{"compound": "RbKSr2I6", "space_group": "R3", "system": "neutral Sr vacancy (site 2 of 2), 30-atom cell", "method": "PBEsol", "net spin moment of the cell [μB]": 2, "largest spin moment on one atom [μB]": 0.464}
{"compound": "cubic CuBC₄N₄", "space_group": "#215", "system": "F atom occupying a C lattice site, 1 in 16", "method": "HSE06", "net spin moment of the cell [μB]": 1}
{"compound": "scheelite-type YVO4", "space_group": "I41/a", "system": "Pt substituting for V, 1 in 4", "method": "PBEsol+SOC", "remark": "doubtful: the moment doesn't fit the electron count, so bands are partly filled on this k-mesh", "net spin moment of the cell [μB]": 0.627, "largest spin moment on one atom [μB]": 0.211, "largest orbital moment on one atom, in size [μB]": 0.091}
{"compound": "Tl2SiSe3", "space_group": "P-1", "system": "neutral Se-on-Tl antisite (8-fold site), 36-atom cell", "method": "optB86b-vdW", "remark": "doubtful", "net spin moment of the cell [μB]": 0.999, "largest spin moment on one atom [μB]": 0.256}
{"compound": "trigonal HgScRbF₆", "space_group": "#149", "system": "O atom occupying a F lattice site, 16.7% O", "method": "LDA", "net spin moment of the cell [μB]": 1, "largest spin moment on one atom [μB]": 0.513}
{"compound": "trigonal OsSr₂O₆", "space_group": "#147", "system": "Sc atom occupying a Sr lattice site, 1 in 6", "method": "WC", "net spin moment of the cell [μB]": 0.990, "largest spin moment on one atom [μB]": 0.184}
{"compound": "rhombohedral MgK₂C₂O₆", "space_group": "#166", "system": "Al atom occupying a C lattice site, 1 in 8", "method": "HSE06", "remark": "doubtful", "net spin moment of the cell [μB]": 1}
{"compound": "orthorhombic AuRb₄Br₃", "space_group": "#65", "system": "neutral native Rb interstitial, 32-atom cell", "method": "PBEsol", "net spin moment of the cell [μB]": 1, "largest spin moment on one atom [μB]": 0.038}
{"compound": "hexagonal WMnN₂", "space_group": "#194", "system": "Sb atom occupying a W lattice site, 1 in 8", "method": "HSEsol", "remark": "doubtful: the cells may be in different spin or electronic states, so their differences needn't come from the stated change", "net spin moment of the cell [μB]": 27.85, "largest spin moment on one atom [μB]": 3.602}
{"compound": "delafossite YCuO2", "space_group": "R-3m", "system": "Cd substituting for Y, 1 in 7", "method": "r2SCAN", "net spin moment of the cell [μB]": 1, "largest spin moment on one atom [μB]": 0.138}
{"compound": "monoclinic In₂Co₃O₈", "space_group": "#12", "system": "neutral vacancy on the In sublattice, 26-atom cell", "method": "HSE12s", "net spin moment of the cell [μB]": 5, "largest spin moment on one atom [μB]": 1.130}
{"compound": "rhombohedral TaLaBa₂O₆", "space_group": "#148", "system": "Pt atom occupying a Ta lattice site, 1 in 4", "method": "r2SCAN+D3(BJ)-ATM", "net spin moment of the cell [μB]": 1, "largest spin moment on one atom [μB]": 0.394}
{"compound": "M-type GdTaO4", "space_group": "C2/c", "system": "F substituting for O (4-fold site), 12.5% F", "method": "r2SCAN", "remark": "doubtful: the run may have ended in a false, metastable or unconverged electronic or spin state", "net spin moment of the cell [μB]": 13}
{"compound": "rhombohedral AgNa₄I₅", "space_group": "#166", "system": "neutral vacancy on the Na sublattice (site 2 of 2), 30-atom cell", "method": "r2SCAN+rVV10", "net spin moment of the cell [μB]": 0.990, "largest spin moment on one atom [μB]": 0.125}
{"compound": "chalcopyrite AlAgSe₂", "system": "Co atom occupying an Al lattice site, 25% Co", "method": "PBEsol", "remark": "doubtful", "net spin moment of the cell [μB]": 2.008}
{"compound": "AgNi2AsO6", "space_group": "R3", "system": "neutral As vacancy, 40-atom cell", "method": "r2SCAN", "net spin moment of the cell [μB]": 9, "largest spin moment on one atom [μB]": 1.612}